First-principles data

r2SCAN ΔSCF on r2SCAN+rVV10 geometries gives a surface Ru atom (bonded to 9 Ru, and to 2 C of the adsorbate; 0.1 Å above the adsorbate-free surface's top heavy atom; one of 2 alike) beside the adsorbed product of the step Ru(EtCp)2 → Ru(EtCp)* + EtCp* on pristine Ru(0001) (θ = 0.99 nm⁻²) (remark: its lab check passed, but had no case like this; the product may have lower forms) an E_B(Ru 3d5/2) (E_F = 0, calibrated to one experimental line) of 279.67 eV, a ΔBE(Ru 3d5/2) vs. the substrate peak of -0.32 eV, an initial-state contribution to the Ru 3d5/2 core-level shift relative to the substrate peak of -0.33 eV and a Ru 3d5/2 XPS shift due to final-state effects, measured from the substrate's own peak of 0.01 eV.